DFT results

Within r2SCAN+rVV10, the band of the antisymmetric C-H stretch of CH3 bonded to In (4 modes per cell) at the reacting site after the step O-SiMe3* + InMe3 → O-InMe2* + SiMe4 (earlier: SiMe3(NMe2) binds at O-H and loses NMe2 as HNMe2) on α-cristobalite SiO₂(101) surface with 4.9 single silanol groups per nm² (1.6 nm² surface cell) (remark: such values missed their lab check in r2SCAN+rVV10; the product may have lower forms) is found to have an intensity-weighted mean harmonic frequency of 3130 cm^-1, a Morse-corrected vibrational frequency of 3002 cm^-1 and a harmonic wavenumber with deuterium substituted for hydrogen of 2317 cm^-1.